Calculated properties

[r2SCAN+rVV10] La3GeTe2 [Immm, No. 71]: density = 6.27 g cm⁻³, energy relative to competing phases = 14 meV atom⁻¹, cohesive energy = 5.27 eV/atom, DOS at E_F = 0.36 per eV per atom
[r2SCAN] LiHf2Re [Fm-3m, No. 225]: magnetic moment = 0.00 Bohr magnetons per atom